[SevenNet-0 (machine-learned potential)] HgCs2F6 (Fm-3m): longitudinal sound velocity v_l (polycrystalline) = 2.011 km/s, polycrystalline transverse sound velocity = 1.096 km/s, Debye temperature derived from elastic moduli = 127.7 K
[PET-OMat-S (machine-learned potential)] FeMoV2 (Fm-3m): longitudinal sound velocity v_l (polycrystalline) = 6.457 km/s, polycrystalline transverse sound velocity = 3.481 km/s, Debye temperature derived from elastic moduli = 490.4 K